Computed values

At the r2SCAN level, AuPdV (space group No. 47) (uniaxial strain ∥ [001]: +1%) shows a lattice constant a of 2.811 Å, a lattice constant b of 3.805 Å, a lattice constant c of 8.429 Å, a density of 13.05 g/cm³, a mean distance to the nearest neighbour of 2.721 Å and a shortest distance from Pd to its first shell of neighbours of 2.683 Å.
According to r2SCAN, W2TaHfO8 (space group No. 12) (remark: doubtful: the cells may be in different spin or electronic states, so their differences needn't come from the stated change) has a density of states within about 0.4 eV of the Fermi level of 0.545 states/eV per atom.
According to rev-vdW-DF2, 3R-TaSe2 (space group R3m) (at 6 GPa) has a density of states within about 0.2 eV of the Fermi level of 0.776 states/eV per atom and a mean Fermi velocity of 2.897 10⁵ m/s.
According to LDA, Al7Cu6Pt (space group No. 10) (remark: doubtful: it includes the strain energy of another functional's geometry) has an energy of formation of -0.3 eV/atom.
At the r2SCAN+D3(BJ) level, TiPt2S2Se4 (space group P-3m1) (+2% biaxial strain in the (0001) plane) shows a density of states within about 0.2 eV of the Fermi level of 0.311 states/eV per atom, an energy relative to the unstrained cell of 8.120 meV/atom and a mean in-plane stress, positive in tension of 3.164 GPa.
At the r2SCAN level, MnN (space group No. 139) ((100) in-plane biaxial strain of +2%) shows a volume of 9 Å³/atom.
According to LDA (VWN), ZnPtHfMg (space group No. 131) ((001) in-plane biaxial strain of +2.4%) has a density of states within about 0.2 eV of the Fermi level of 0.454 states/eV per atom.
According to PBEsol+DMFT, RhSrBaH5 (space group No. 44) has a largest lasting moment of a d shell in the paramagnet of 0.000 μB and a largest instantaneous moment of a d shell of 1.018 μB.
According to PBEsol, Ti2NbSi2C5 (space group No. 156) has a volume of 12 Å³/atom.
At the r2SCAN level, CoV3Hf2 (space group No. 166) (pressurized to 10 GPa) shows a lattice constant a of 4.998 Å, a lattice constant c of 12.18 Å, a density of 10.75 g/cm³, a mean distance to the nearest neighbour of 2.630 Å, a shortest distance from Hf to its first shell of neighbours of 2.910 Å and a longest distance from Hf to its first shell of neighbours of 3.064 Å.
According to PBEsol, Ni2Pt3CoFe2 (space group No. 160) has a density of 14.23 g/cm³, a mean distance to the nearest neighbour of 2.518 Å, a lattice constant a of 2.643 Å, a lattice constant c of 50.53 Å and a mean distance from the Pt site to its 12 nearest neighbours of 2.683 Å.
At the r2SCAN level, NiPt2Co3 (space group No. 156) shows a net moment of 1.2 μB/atom.
At the LDA level, TiAl3-type Pd3Ta shows a density of states within about 0.2 eV of the Fermi level of 0.368 states/eV per atom and a mean Fermi velocity of 5.199 10⁵ m/s.
According to HSE06, ScYCS (space group No. 186) has a theoretical band gap of 0.6 eV.
At the rev-vdW-DF2 level, AlGaSe3 (space group No. 36) ((010) in-plane biaxial strain of -1.2%) shows a volume of 23 Å³/atom.
At the r2SCAN level, Ti5NbIr6 (space group Immm) (on the lattice of Ti5NbCo6) shows a density of states within about 0.4 eV of the Fermi level of 0.499 states/eV per atom, a shear modulus (Hill average) of 161.0 GPa, a Young's modulus (Hill average) of 432.1 GPa, a Poisson's ratio (Hill average) of 0.342, a longitudinal speed of sound in a polycrystal of 6.490 km/s and a transverse speed of sound in a polycrystal of 3.181 km/s.
At the PBEsol level, Ga5Y4La (space group No. 123) shows an energy of formation of -0.6 eV/atom.
According to PET-OMat-S (machine-learned potential), SnCu2BeSe4 (space group No. 39) has an energy of formation of -0.3 eV/atom.
At the rev-vdW-DF2 level, CrFCl2 (space group No. 71) shows a lattice constant a of 3.386 Å, a lattice constant b of 3.850 Å, a lattice constant c of 11.49 Å, a density of 3.147 g/cm³ and a mean distance to the nearest neighbour of 2.132 Å.
At the PET-OMAD-S (machine-learned potential) level, Al3AgAu2Ca3 (space group No. 189) shows a lowest optical phonon at the zone centre (negative if imaginary) of 62.13 cm⁻¹.
Measurements on Si (phase not stated) find a hole mass of 0.16 m_e (smallest effective mass). At the vdW-DF3-opt1 level, hexagonal diamond Si (space group P63/mmc) shows a hole mass (harmonic mean over directions) of 0.264 m_e.
At the HSE06 level, Sb2TeO6 (space group No. 41) shows a theoretical band gap of 1.6 eV.
At the HSE06 level, IrK4S4 (space group No. 12) (remark: not the ground state) shows a lowest optical phonon at the zone centre (negative if imaginary) of 63.61 cm⁻¹.
According to r2SCAN, Al2InScO6 (space group No. 164) has a mean electron mass of 0.46 m_e.